Computed values

[PBE0-D3(BJ)] gas-phase reaction Al(CH3CH(CH2)CH3)2(Me-amd) → AlH(CH3CH(CH2)CH3)(Me-amd) + CH3C(CH2)CH3, Me-amd: N,N'-dimethylacetamidinate (remark: not checked against measurements): ΔH_rxn at 298 K = 111.7 kJ mol⁻¹, ΔS_rxn (298 K, 1 bar) = 182 J/(mol K)
[r2SCAN+rVV10//PBE0-D3(BJ)] gas-phase reaction AlH2F → AlHF + H (remark: not checked against measurements): ΔH_rxn at 298 K = 335.5 kJ mol⁻¹
[ωB97M-V//PBE0-D3(BJ)] gas-phase reaction CH2CHOH → CH2CO + H2 (remark: not checked against measurements): ΔH_rxn at 298 K = 73.4 kJ mol⁻¹
[r2SCAN+rVV10//PBE0-D3(BJ)] gas-phase reaction SiH3OCH3 → SiHOCH3 + H2 (remark: not checked against measurements): ΔH_rxn at 298 K = 191.9 kJ mol⁻¹
[CCSD(T)//ωB97X-D3(BJ)] the gas-phase reaction Al(CH3)3 + SiF(OH)(OSiH3)2 → Al(OSiF(OSiH3)2)(CH3)2 + CH4, second reactant: a molecular model of a silanol beside a fluoride; surface modeled: silica (remark: not checked against measurements; the new group bends back onto the metal, which a surface may not allow): heat of reaction ΔH at 298 K = -178.8 kJ mol⁻¹
[ωB97M(2)//PBE0-D3(BJ)] gas-phase reaction TeH(hmds) → Te + SiMe3(NHSiMe3), hmds: bis(trimethylsilyl)amido (remark: not checked against measurements; spin-orbit coupling is treated only roughly): heat of reaction at 298 K (ΔH, negative if exothermic) = 52.6 kJ mol⁻¹
[PW6B95-D3(BJ)//ωB97X-D3(BJ)] gas-phase abstraction Rh(acac)(cod) + H → Rh(CH3C(O)CHC(CH2)O)(cod) + H2, acac: acetylacetonate, cod: 1,5-cyclooctadiene (remark: the same calculation in ωB97M-V missed its lab check on transition metals' reaction enthalpies): heat of reaction ΔH at 298 K = -43.7 kJ mol⁻¹
[PW6B95-D3(BJ)//ωB97X-D3(BJ)] vapor-phase conversion of TiF₄ and BCl₃ into TiClF₃ and BCl₂F by exchange of ligands (remark: not checked against measurements): heat of reaction ΔH at 298 K = -35.6 kJ mol⁻¹
[ωB97M(2)//PBE0-D3(BJ)] gas-phase reaction SbH2(SMe) → SbH + MeSH (remark: not checked against measurements): heat of reaction at 298 K (ΔH, negative if exothermic) = 133.5 kJ mol⁻¹
[ωB97M(2)//PBE0-D3(BJ)] the gas-phase reaction SeEt2 → SeHEt + C2H4 (remark: not checked against measurements): heat of reaction at 298 K (ΔH, negative if exothermic) = 96.5 kJ mol⁻¹
[PBE0-D3(BJ)//ωB97X-D3(BJ)] gas-phase reaction ScBr₃ + HCOOH → Sc(HCOO)Br₂ + HBr (remark: the same calculation in ωB97M-V missed its lab check on transition metals' reaction enthalpies): heat of reaction ΔH at 298 K = -50.5 kJ mol⁻¹
[PBE0-D3(BJ)//ωB97X-D3(BJ)] the gas-phase silylation NbI5 + Si2H6 → Nb(SiH3)I4 + SiH3I (remark: not checked against measurements): heat of reaction ΔH at 298 K = 5.7 kJ mol⁻¹
[PBE0-D3(BJ)//ωB97X-D3(BJ)] the gas-phase reaction NH3 + cyclo[NHSiH2NHSiH2] → NH2SiH2NHSiH2NH2, second reactant: a molecular model of a silazane ring of two Si; surface modeled: silicon nitride (remark: not checked against measurements; a structure keeps a stray imaginary mode): heat of reaction ΔH at 298 K = -87.8 kJ mol⁻¹
[PW6B95-D3(BJ)//ωB97X-D3(BJ)] vapor-phase conversion of MoO₂F₂ and Si₂H₆ into MoH(O)₂F and SiH₃SiH₂F by exchange of ligands (remark: not checked against measurements): heat of reaction ΔH at 298 K = 9.3 kJ mol⁻¹
[ωB97M-V//ωB97X-D3(BJ)] gas-phase abstraction Ni(acac)2 + OH → Ni(CH3C(O)CHC(CH2)O)(acac) + H2O, acac: acetylacetonate (remark: this method missed its lab check on transition metals' reaction enthalpies; a ground state's spin is unsure): heat of reaction ΔH at 298 K = -95.7 kJ mol⁻¹, ΔG of reaction at 100 °C and 1 bar = -97.7 kJ mol⁻¹, ΔG of reaction at 200 °C and 1 bar = -98.5 kJ mol⁻¹, ΔG of reaction at 300 °C and 1 bar = -99.4 kJ mol⁻¹, ΔG of reaction at 400 °C and 1 bar = -100.4 kJ mol⁻¹
[optB88-vdW//PBE0-D3(BJ)] gas-phase reaction Ir(MeCp)(cod) → Ir(cod) + MeCp, cod: 1,5-cyclooctadiene (remark: not checked against measurements): ΔH_rxn at 298 K = 420.8 kJ mol⁻¹
[CCSD(T)//ωB97X-D3(BJ)] vapor-phase conversion of MoCl₅ and SiH(CH₃)₃ into MoHCl₄ and SiCl(CH₃)₃ by exchange of ligands (remark: not checked against measurements): heat of reaction ΔH at 298 K = -56.8 kJ mol⁻¹
[r2SCAN-D4//PBE0-D3(BJ)] gas-phase reaction Se(NEtMe)2 → SeH(NEtMe) + MeN=CHMe (remark: not checked against measurements): heat of reaction at 298 K (ΔH, negative if exothermic) = 32.4 kJ mol⁻¹
[r2SCAN-D4//PBE0-D3(BJ)] the gas-phase reaction HfBr4 + HF → HfFBr3 + HBr: heat of reaction at 298 K (ΔH, negative if exothermic) = -27.5 kJ mol⁻¹
[ωB97M(2)//PBE0-D3(BJ)] gas-phase reaction Hf(MeCp)2Me(OMe) + H2O → Hf(MeCp)2(OH)(OMe) + CH4 (remark: not checked against measurements): heat of reaction at 298 K (ΔH, negative if exothermic) = -143.9 kJ mol⁻¹
[PBE0-D3(BJ)] gas-phase reaction Al(CH2CHCH2)(CH3)2 → Al(CH2CHCH)(CH3) + CH4 (remark: not checked against measurements): ΔH_rxn at 298 K = 95.2 kJ mol⁻¹, ΔS_rxn (298 K, 1 bar) = 129 J/(mol K)
[ωB97M-V//ωB97X-D3(BJ)] gas-phase reaction Si(OCH3)3(CH2CH2CH3) + cyclo[OSiH2OSiH2OSiH2OSiH2] → Si(OCH3)2(CH2CH2CH3)(OSiH2OSiH2OSiH2OSiH2OCH3), second reactant: a molecular model of a siloxane ring of four Si; surface modeled: silica (remark: not checked against measurements): heat of reaction ΔH at 298 K = -39.7 kJ mol⁻¹, ΔG of reaction at 100 °C and 1 bar = 31.6 kJ mol⁻¹, ΔG of reaction at 200 °C and 1 bar = 51.6 kJ mol⁻¹, ΔG of reaction at 300 °C and 1 bar = 71.6 kJ mol⁻¹, ΔG of reaction at 400 °C and 1 bar = 91.5 kJ mol⁻¹
[PW6B95-D3(BJ)//ωB97X-D3(BJ)] vapor-phase conversion of WOF₄ and Si₂H₆ into WH(O)F₃ and SiH₃SiH₂F by exchange of ligands (remark: not checked against measurements): heat of reaction ΔH at 298 K = 16.8 kJ mol⁻¹
[r2SCAN-D4//PBE0-D3(BJ)] the gas-phase reaction Ta(NtBu)(NEtMe)3 + H2 → Ta(NtBu)H(NEtMe)2 + HNEtMe (remark: not checked against measurements): heat of reaction at 298 K (ΔH, negative if exothermic) = 84.7 kJ mol⁻¹